Task: estimate the r2SCAN+rVV10 result for the etch step *Pt + *OH + HCl(g) → *Pt-Cl + H2O(g) (HCl turning OH into H2O; once the site has reacted with 1 HCl) on Pt(111)-(2×2)-O, with O at 0.25 ML in fcc hollows (A = 1.07 nm² per surface cell) (remark: its electronic state is in doubt).
Answer: zero-point correction to the adsorption energy before reaction 0.05 eV and zero-point correction to the reaction energy (from the separated reactants to the separated products) 0.05 eV

Q: What does ωB97X-D3(BJ) give for the reactant complex of the gas-phase ligand exchange SnH3(CH3) + AlH3 → SnH4 + AlH2(CH3) (singlet)?
A: The Al-C distance (bond that the reaction forms) is 3.63 Å and the Al-C Mayer bond order (bond that the reaction forms) is 0.00.

Task: estimate the RPBE result for diffusion of Al within the plane of the Σ3 (111)/[1-10] symmetric tilt GB of FCC Ir (remark: the same calculation in r2SCAN missed its lab check).
Answer: activation energy including any defect formation (along [1-10]) 3.40 eV, activation energy including any defect formation (along [11-2]) 3.40 eV, activation energy in the easiest direction minus the bulk's -0.45 eV and activation energy in the easiest direction minus the bulk's, plus the segregation energy -0.59 eV

Task: estimate the HSE06 result for Pt_i in ZnInGaO4 (IGZO) (space group R3m) (remark: a lower state may be missing; spin-orbit coupling matters here, and is left out; less sure for a partly filled d or f shell; the host's gap may be too narrow; this method missed its lab check).
Answer: transition level above valence band (+2/0) 2.41 eV and transition level below conduction band (+2/0) 0.64 eV

Task: estimate the r2SCAN-D4/SMD//B3LYP-D4 with no outer waters result for the aqueous conversion of [Cu(H2P2O7)(H2O)2]⁻ (distorted T-shaped, singlet, ligand bound by 1 phosphoryl O, protonated at phosphoryl O ×2) to [Cu(H2P2O7)(H2O)]⁻ (T-shaped, singlet, ligand bound by 2 phosphoryl O, protonated at phosphoryl O ×2) (balanced by liquid water; ligand, in any protonation state: pyrophosphate) (remark: not checked against measurements).
Answer: standard Gibbs energy change at 25 °C -4.7 kJ/mol

Task: estimate the RPBE//rev-vdW-DF2 result for the dissociation of adsorbed SiH2Cl2 into adsorbed SiHCl2 and H on the I-covered, Si-terminated NbSi2(10-12) surface (5.2 I nm⁻²) (lateral cell area: 1.53 nm²) (remark: the layer rearranges into a higher form than its reference, and a lower one may exist; the barrier may be far too high, as the top wasn't joined to the reactant; no saddle, as the path falls straight to the products).
Answer: energy of the proposed path's top above the separately adsorbed products 0.80 eV

Q: What does CCSD(T)//ωB97X-D3(BJ) give for the gas-phase dissociative ionization e⁻ + InMe2(nBu) → InMe2 + nBu⁺ (rearranged) + 2 e⁻ (remark: not checked against measurements)?
A: The thermochemical threshold energy at 0 K is 9.74 eV.

Task: estimate the PBEsol on HSE06 geometries result for the N_O-Y_Hf complex in monoclinic hafnium(IV) oxide (space group P21/c) (charge +3, spin 1/2, on the O site with 3 Hf at a mean 2.08 Å, about C1 symmetry, nucleus: Hf with 7 O at 2.03 to 2.31 Å, 3.08 Å from the atom with the most spin).
Answer: net spin on the atom (in its Voronoi cell) 0.012 electrons

Task: estimate the r2SCAN+rVV10 result for SiF2 adsorbed on clean cubic TaN(100) (distorted) (0.65 intact molecules per nm²) (remark: the thin slab distorts; the surface is metastable, as it has a lower form; a bond of the surface opens).
Answer: shortest bond from adsorbate F to surface Ta 2.27 Å, shortest bond from adsorbate Si to surface N 1.66 Å and largest change in Si-F bond length on adsorption 0.084 Å

Q: What does r2SCAN with HSE06 band edges give for K_Hf in HfSiO4 (hafnium(IV) silicate) (space group I41/amd) (dopant-favourable growth limit, (Δμ_K, Δμ_Hf) = (-2.91, -9.21) eV with respect to the elements) (remark: not checked against measurements)?
A: The formation energy with Fermi level at valence band top (charge +1) is 9.73 eV, the formation energy with Fermi level at valence band top (charge -1) is 11.18 eV, the formation energy with Fermi level at valence band top (charge -3) is 13.70 eV and the formation energy with Fermi level in mid gap is 2.83 eV.

Q: What does r2SCAN+rVV10 give for the V(111)/Pca2_1-ZrO2(111)/V(111) junction in short circuit (6 cation layers thick, bcc V strained to match the film, single domain with abrupt interfaces, polarization relative to cubic fluorite) (remark: not checked against measurements)?
A: The mean out-of-plane polar cation-anion offset in the bulk is 0.17 Å.

Task: estimate the harmonic transition-state theory on rev-vdW-DF2 result for the reaction CH3OH* → CH3* + OH* on Mo(110) precovered with 5.3 Cl per nm² (1.12 nm² cell) (remark: this method missed its lab check on clean surfaces' barriers; a structure isn't fully relaxed; a lower path, on which other bonds change too, may exist).
Answer: log10 of the forward rate constant in s⁻¹ (200 °C) 1.3, log10 of the forward rate constant in s⁻¹ (300 °C) 3.5, log10 of the forward rate constant in s⁻¹ (400 °C) 5.1 and log10 of the reaction probability per collision from the gas (300 °C, if the layer doesn't block it) -8.0

Q: What does HSE06 ΔSCF on r2SCAN geometries give for the Si_B-H_i complex in hexagonal boron nitride (at the measured lattice, charge 0, atom: Si with 1 H at 1.44 Å and 3 N at 1.68 Å, part of the defect) (remark: such values missed their lab check; the frozen core may make Si's shifts 10 to 20% too large)?
A: The core-level Si 2p binding-energy shift (relative to Si on B's site at charge +1) is -2.25 eV.

Q: What does PBEsol on r2SCAN geometries give for dissolved Nb in Hf (hafnium metal) (space group P63/mmc) (remark: the same calculation in r2SCAN missed its lab check on differences between solutes)?
A: The equilibrium activation energy of diffusion by vacancies, from its most stable site is 3.01 eV.

Task: estimate the r2SCAN+rVV10 result for aluminum- and gadolinium-doped Pca2_1 HfO2 with the two dopants on 6.25% and 6.25% of the cation sites respectively and 3.12% of the O sites vacant for charge compensation (cell and ions relaxed to zero stress, single Hf28Al2Gd2O62 SQS cell, single-domain state, 1 along the long axis, 3 along P measured from the fluorite phase) (remark: not checked against measurements; the polar phase is strongly distorted; functionals disagree widely).
Answer: piezoelectric constant e33 -0.39 C/m²

Task: estimate the r²SCAN result for In2O3:Bi (Ia-3, 6.25% of In sites, [Bi] = 1.9×10²¹ cm⁻³) (dopants: neutral and periodic, site neighbors: 6 O, lattice: undoped r2SCAN, site symmetry: -3, SOC: off) (remark: not checked against measurements; another form is close in energy, and other methods may prefer it).
Answer: shift on doping of the lowest level into which the valence band edge splits -0.086 eV, spectral weight of the lowest level into which the valence band edge splits 54 %, shift on doping of the second-lowest level into which the valence band edge splits -0.007 eV and spectral weight of the second-lowest level into which the valence band edge splits 40 %

Q: What does collision-limit rate theory on ωB97M-V//ωB97X-D3(BJ) give for the gas-phase protonolysis Rh(acac)(cod) + H2O2 → Rh(OOH)(cod) + Hacac (Hacac: acetylacetone (enol), acac: acetylacetonate, cod: 1,5-cyclooctadiene) (remark: this method missed its lab check on rates; no saddle was found, and the real rate may be far lower; a second search found a slower path, over a saddle)?
A: The log10 of an upper bound on the rate constant in cm³ molecule⁻¹ s⁻¹ (100 °C, high-pressure limit) is -21.9, the log10 of an upper bound on the rate constant in cm³ molecule⁻¹ s⁻¹ (200 °C, high-pressure limit) is -18.9, the log10 of an upper bound on the rate constant in cm³ molecule⁻¹ s⁻¹ (300 °C, high-pressure limit) is -16.9 and the log10 of an upper bound on the rate constant in cm³ molecule⁻¹ s⁻¹ (400 °C, high-pressure limit) is -15.5.

Task: estimate the r2SCAN ΔSCF on r2SCAN+rVV10 geometries result for an F atom (bonded to Si; one of 2 alike) of intact adsorbed SiF2 on α-cristobalite SiO2(101) with 2.4 OSiMe3 and 2.4 OH per nm² (coverage 0.61 per nm²) (remark: not checked against measurements; one of several forms of this termination; at best metastable, as a reacted form is lower).
Answer: core-level F 1s binding-energy shift (relative to F bonded to Si in gaseous SiF2) -2.53 eV, initial-state part of the F 1s shift (relative to F bonded to Si in gaseous SiF2) -1.20 eV and final-state (screening) part of the F 1s shift (relative to F bonded to Si in gaseous SiF2) -1.33 eV

Task: estimate the r²SCAN result for Br trapped at a vacancy of Rh in RhAl (rhodium aluminide) (space group Pm-3m) (Br adjacent to 8 Al and 6 Rh) (remark: rough, from a coarse k-mesh).
Answer: relaxation volume 11.3 Å³

Task: estimate the LAK on r2SCAN geometries result for an O atom (bonded to 4 In at 2.09 to 2.26 Å) in amorphous In-Ga oxide (In:Ga = 3:1) (defect-free, quenched sample 5) (remark: such values missed their lab check; a learned potential made the glass).
Answer: quadrupole coupling C_Q of ¹⁷O -1.71 MHz

Q: What does PBEsol on HSE06 geometries give for Hf on Al's site next to interstitial H in wurtzite AlN (space group P63mc) (charge +1, spin 1/2, about Cs symmetry, nucleus: N with 3 Al at 1.90 to 1.92 Å and 1 Hf at 2.06 Å, 2.19 Å from the atom with the most spin) (remark: this charge is never the stable one)?
A: The isotropic ¹⁴N hyperfine coupling a is 5.20 MHz, the axial ¹⁴N hyperfine coupling b (A∥ = a + 2b) is 2.89 MHz, the quadrupole coupling eQVzz/h of ¹⁴N is -0.76 MHz and the net spin on the atom (in its Voronoi cell) is 0.053 electrons.

Q: What does HISS give for H interstitial near the nitrided SiO2/4H-SiC interface on the polar faces (0.3 Å into the amorphous SiO2 from interface 2, the C face, (000-1), of 4H-SiC against nitrided SiO2, bonded to 1 N at charge +1, bonded to 1 C at charge -1, Fermi level at the VBM of 4H-SiC, against H2 molecules) (remark: one site in one model; includes a wider rearrangement of the stack; its rebonding leaves an atom further out short of a bond; not checked against measurements)?
A: The formation energy (charge 0) is -0.03 eV and the formation energy (charge -1) is 1.89 eV.

Task: estimate the r2SCAN+rVV10 result for the reaction C2H4(g) → C2H4* (addition to dangling bonds; one C atom bonds to the bare site) at a bare Si atom on 3C-SiC(001)-2×1, otherwise covered with H (neighbouring Si site occupied by H, cell area 1.52 nm²).
Answer: zero-point correction to the activation barrier (from the adsorbed state) -0.01 eV, zero-point correction to the transition-state energy (relative to the separated reactants) 0.03 eV, zero-point correction to the adsorption energy before reaction 0.04 eV and zero-point correction to the reaction energy (from the separated reactants to the product) 0.02 eV

Task: estimate the transition-state theory on RPBE with PBEsol's prefactor result for a single Hf adatom at a close-packed step of V(110) (remark: the same calculation in r2SCAN+rVV10 missed its lab check on barriers; the program warned about an electronic state).
Answer: rate per path of descending the step by a hop (25 °C) 4.7e-12 s⁻¹, rate per path of descending the step by a hop (100 °C) 2.4e-07 s⁻¹, rate per path of descending the step by a hop (250 °C) 0.054 s⁻¹ and rate per path of descending the step by a hop (400 °C) 51 s⁻¹